Calculated properties

Formula & Functional & Remark & Result \\
\hline
TcP3(100) on top of SnO2(110) & r2SCAN+rVV10 & - & work of interfacial separation 1.31 J/m2; d_min (film–substrate) 1.62 Å; potential step due to the interface dipole -0.832 eV \\
AgAlTe2(101) on top of TlInTe2(100) & r2SCAN+rVV10 & - & work of interfacial separation 0.364 J/m2; d_min (film–substrate) 2.81 Å; potential step due to the interface dipole 0.0271 eV \\
I41/amd Sn(101) on Pm-3n Mo3Si(111) & r2SCAN+rVV10 & - & work of interfacial separation 3.15 J/m2; d_min (film–substrate) 2.74 Å; Φ(Sn) − Φ(Mo3Si) 0.104 eV \\
Ru7B3(0001) on top of Al(111) & r2SCAN+rVV10 & - & work of interfacial separation 4.93 J/m2; d_min (film–substrate) 2.42 Å; Φ(Ru7B3) − Φ(Al) 0.579 eV \\
Fm-3m DyH2(111) on P63/mmc Dy(0001) & r2SCAN+rVV10 & - & work of interfacial separation 2.06 J/m2; d_min (film–substrate) 2.23 Å; Φ(DyH2) − Φ(Dy) -0.358 eV \\
Ge4As2Te7(0001) on top of CaMg2Sb2(0001) & r2SCAN+rVV10 & - & work of interfacial separation 0.458 J/m2; d_min (film–substrate) 2.98 Å; potential step due to the interface dipole 0.119 eV \\
CaF2(111) on top of hexagonal GaN(0001)A & r2SCAN+rVV10 & - & work of interfacial separation 1.26 J/m2; d_min (film–substrate) 1.97 Å; potential step due to the interface dipole 0.817 eV \\
HfPdSn(110) on top of GaAs(110) & r2SCAN+rVV10 & - & work of interfacial separation 1.75 J/m2; d_min (film–substrate) 2.44 Å; potential step due to the interface dipole -0.116 eV \\
tetragonal PbTiO3(100) on top of tetragonal BaTiO3(100) & r2SCAN+rVV10 & - & work of interfacial separation 2.63 J/m2; d_min (film–substrate) 1.99 Å; potential step due to the interface dipole 3.14 eV \\
Tl(10-11) on top of WC(10-11), coincidence cell 4 & r2SCAN+rVV10 & - & work of interfacial separation 1.96 J/m2; d_min (film–substrate) 2.75 Å; Φ(Tl) − Φ(WC) -0.627 eV \\
Pnma Ca2Si(001) on P21/c La2SiO5(10-1) & r2SCAN+rVV10 & - & work of interfacial separation 1.10 J/m2; d_min (film–substrate) 2.27 Å; potential step due to the interface dipole 0.119 eV \\
hexagonal NbN(10-10) on top of Bi2Se3(0001) & r2SCAN+rVV10 & this method failed a lab check: work of separation & work of interfacial separation 0.332 J/m2 \\
Ge(111) on top of SrGa2Te4(010) & r2SCAN+rVV10 & - & work of interfacial separation 0.728 J/m2; d_min (film–substrate) 2.78 Å \\
Fm-3m ScS(100) on P-3m1 Mg3Sb2(10-11) & r2SCAN+rVV10 & this method failed a lab check: work of separation & work of interfacial separation 0.595 J/m2 \\
LiOH(001) on top of Bi2MgO6(100) & r2SCAN+rVV10 & - & work of interfacial separation 0.325 J/m2; d_min (film–substrate) 1.86 Å; potential step due to the interface dipole -2.31 eV \\
Mo2N(001) on top of Cu(110), coincidence cell 3 & r2SCAN+rVV10 & - & work of interfacial separation 2.81 J/m2; d_min (film–substrate) 1.94 Å; Φ(Mo2N) − Φ(Cu) -0.953 eV \\
In(110) on top of Ni3C(11-23), coincidence cell 4 & r2SCAN+rVV10 & - & work of interfacial separation 2.65 J/m2; d_min (film–substrate) 2.42 Å; Φ(In) − Φ(Ni3C) -0.990 eV \\
rhombohedral MoS2(0001) on top of SiC(111)B [F-43m] & r2SCAN+rVV10 & - & work of interfacial separation 0.723 J/m2; d_min (film–substrate) 2.27 Å; potential step due to the interface dipole -0.231 eV \\
MgO(100) on top of Hf2N2S(0001) & r2SCAN+rVV10 & - & work of interfacial separation 1.20 J/m2; d_min (film–substrate) 2.17 Å; potential step due to the interface dipole -1.85 eV \\
Pnnm FeAs2(101) on P213 ZrOS(100) & r2SCAN+rVV10 & - & work of interfacial separation 1.78 J/m2; d_min (film–substrate) 2.04 Å; potential step due to the interface dipole -0.00719 eV \\
InTaO4(110) on top of ferroelectric orthorhombic HfO2(110), coincidence cell 3 & r2SCAN+rVV10 & - & work of interfacial separation 3.52 J/m2; d_min (film–substrate) 1.99 Å; potential step due to the interface dipole 0.845 eV \\
Ge(111) on top of BaCu2Se2(101), coincidence cell 2 & r2SCAN+rVV10 & - & work of interfacial separation 1.38 J/m2; d_min (film–substrate) 2.35 Å; potential step due to the interface dipole 0.476 eV \\
P63/mmc Ti2GaN(0001) on P-3m1 ZrS2(0001) & r2SCAN+rVV10 & this method failed a lab check: work of separation & work of interfacial separation 2.70 J/m2 \\
Ti(0001) on top of Ti3AlC(111) & r2SCAN+rVV10 & - & work of interfacial separation 5.66 J/m2; d_min (film–substrate) 2.09 Å; Φ(Ti) − Φ(Ti3AlC) -0.757 eV \\
bilayer InS & r2SCAN+rVV10 & this method failed a lab check: work of separation & interlayer separation energy 0.244 J/m2 \\
Ti5Si3(10-10) on top of YZn(110) & r2SCAN+rVV10 & - & work of interfacial separation 3.18 J/m2; d_min (film–substrate) 2.57 Å; Φ(Ti5Si3) − Φ(YZn) 0.297 eV \\
MoC(10-10) on top of PtSi(011), coincidence cell 2 & r2SCAN+rVV10 & - & work of interfacial separation 2.61 J/m2; d_min (film–substrate) 1.85 Å; Φ(MoC) − Φ(PtSi) 0.587 eV \\
F-43m GaN(110) on Fm-3m LaP(100), fit 2 & r2SCAN+rVV10 & - & work of interfacial separation 1.86 J/m2; d_min (film–substrate) 2.42 Å; potential step due to the interface dipole 1.14 eV \\
Pd(100) on top of PtS(101) & r2SCAN+rVV10 & this method failed a lab check: work of separation & work of interfacial separation 2.41 J/m2 \\
HfIr3(100) on top of BaS(100) & r2SCAN+rVV10 & this method failed a lab check: work of separation & work of interfacial separation 1.60 J/m2 \\
Pd(111) on top of Ru(0001) & r2SCAN+rVV10 & - & work of interfacial separation 4.94 J/m2; d_min (film–substrate) 2.71 Å; Φ(Pd) − Φ(Ru) 0.249 eV \\
ferroelectric orthorhombic HfO2(110) on top of tetragonal BaTiO3(110) & r2SCAN+rVV10 & - & work of interfacial separation 2.04 J/m2; d_min (film–substrate) 1.94 Å; potential step due to the interface dipole 0.778 eV \\